Computed values

GaAl₄InN₆ in No. 6 by GGA-PBE → E_mix (ref. InGa₅N₆ and InAl₅N₆, both Pm) -0.700 meV per atom